DFT results

Within r2SCAN ΔSCF on r2SCAN+rVV10 geometries, an O atom (in CrHO3; bonded to H and Cr; accepting an H bond from O, donating an H bond to O) of the adsorbed product of the step O-CrO2Cl* + H2O → O-CrO2(OH)* + HCl (earlier: CrO2Cl2 binds at O-H and loses Cl as HCl) on α-cristobalite SiO<sub>2</sub> (101) with silanol number α<sub>OH</sub> = 4.9 nm⁻² (single silanols) (surface coverage 0.61 nm⁻²) (remark: not checked against measurements; the product may have lower forms) is found to have an initial-state component of the O 1s binding energy shift with respect to O bound to Cr in gaseous CrO<sub>2</sub>Cl<sub>2</sub> of -1.00 eV.